{"formula": "Rb2AuAs (rubidium gold arsenide)", "sg": "Cmcm, no. 63", "case": "at the lattice parameters of Cs2AuAs", "xc": "RS-DDH", "computed smallest direct gap [eV]": 1.594}
{"formula": "CsCdTlCl6", "sg": "P312", "case": "+0.75% biaxial strain in the (0001) plane", "xc": "r2SCAN", "computed smallest direct gap [eV]": 2.878}